At the PBEsol ΔSCF on r2SCAN+rVV10 geometries level, a surface Ge atom (bonded to H, Si and Ge, and to Al of the adsorbate; 0.2 Å above the adsorbate-free surface's top heavy atom) beside reacted AlMe3 (split into C2H6Al (on Ge) and CH3 (on Si)) on (2×1)-reconstructed Si<sub>0.5</sub>Ge<sub>0.5</sub>(100) with each dimer atom capped by a single H (0.82 nm⁻² coverage) (remark: its lab check passed, but had no case like this; one random arrangement of the alloy; a 3p hole stands in for the 3d one; other products may be lower) shows a core-level Ge 3d5/2 binding energy (from the vacuum level of the adsorbate-free surface, calibrated to one measured line) of 33.52 eV and a core-level Ge 3d5/2 binding-energy shift (relative to the substrate's own line) of -0.17 eV.